DFT-PBEsol gives LaSmThAl6 (#183) (remark: 4f moments left out) a total magnetic moment per atom of 0.0 μ_B/atom. DFT-PBEsol gives the C-polar (111) surface of zinc-blende SiC at +2.5% applied strain with NC at two-thirds of the sites and phosphorus at the rest a grafting energy (ΔE_graft) of 0.515 eV per site. r2SCAN+rVV10 gives BaSbO2I (#129) an average volume per atom of 24 Å³ per atom. r2SCAN+rVV10 gives NaScTiO4 (#62) a calculated VBM–CBM gap of 2.9 eV. DFT-r2SCAN predicts that PrAg2Ge2(001) surface (#139) has a work function Φ of 3.8 eV. DFT-r2SCAN gives lanthanum dialuminide (#191) an average volume per atom of 26 Å³ per atom. vdW-DF3-opt2 gives Ca2CdBr6 (#162) a total magnetic moment per atom of 0.0 μ_B/atom. DFT-r2SCAN gives BaIr2As2(001) surface (#139) (alt. termination) a specific surface energy of 0.7 J m-2. DFT-HSE06 predicts that TaV2SbO10 (#14) has a calculated VBM–CBM gap of 4.1 eV. DFT-r2SCAN gives TbRe4Si2 (#65) a ρ of 13.77 g/cm3, a decomposition energy ΔEd (compound minus competing phases) of 33 meV/atom and a Fermi-level density of states of 0.64 per eV per atom. r2SCAN, against HSE06's band edges gives a lithium-for-magnesium substitution (LiMg) in Mg10Os4SiH24 (#87) a dopant acceptor level above the VBM of 0.71 eV and a deepest defect energy level (above the VBM or below the CBM, whichever is closer) of 0.71 eV. DFT-r2SCAN gives Y3AsS3 (#221) a ρ of 4.15 g/cm3, a decomposition energy ΔEd (compound minus competing phases) of 136 meV/atom and a cohesive energy of 5.54 eV/atom. DFT-HSE06 gives InAsO4 (I41/a) a calculated VBM–CBM gap of 3.5 eV. r2SCAN+rVV10 predicts that CsOs2B2 (I4/mmm) has a ρ of 8.64 g/cm3, a decomposition energy ΔEd (compound minus competing phases) of 282 meV/atom, a cohesive energy of 6.04 eV/atom and a Fermi-level density of states of 0.46 per eV per atom. r2SCAN+rVV10 predicts that Th2BiSb3 (#115) has an average volume per atom of 30 Å³ per atom. r2SCAN+U predicts that Sr6Ni4Ga2O17 (#9) (without spin polarization) has a calculated VBM–CBM gap of 1.1 eV. DFT-PBE predicts that the (100) surface of LiBaNiGe (P21/m) (no spin) has a work function Φ of 2.6 eV. r2SCAN+rVV10 predicts that LiNi2Sn(110) surface (#225) (without spin polarization) has a work function Φ of 4.2 eV. DFT-r2SCAN gives TiCoCuSn (F-43m) a modulus of rigidity (G) of 42 GPa and a Young's modulus of 116 GPa. PET-MAD predicts that LaZrN2(10-14) surface (#166) has a MLIP transition-state energy for CH4 dissociation on MLIP-relaxed structures of 0.58 eV, an adsorption energy of intact CH4 from a machine-learned potential, with geometries optimized by the same potential of -0.23 eV and a CH4 dissociation final-state energy EFS (adjacent fragments, ML potential energies and geometries) of -0.08 eV. PBEsol gives Al2O3: α-Al2O3 with 1 C, 1 N and 1 H added, and 1 Al removed, in charge state −1, structure 17f2a9 an E − E_initial of -0.78 eV. HSE06+D3 predicts that scrutinyite (lead dioxide) has a total magnetic moment per atom of 0.0 μ_B/atom. DFT-r2SCAN predicts that LaNi4Sn2 (#136) has a ρ of 8.43 g/cm3, a cohesive energy of 4.38 eV/atom and a Fermi-level density of states of 0.791 per eV per atom. r2SCAN+rVV10 predicts that Na2BaTe2(01-13) surface (#164) has a specific surface energy of 0.4 J m-2.